First-principles data

[r2SCAN meta-GGA] tetragonal H2 Na1 Pd3 [P4/mmm]: bulk modulus B = 119 GPa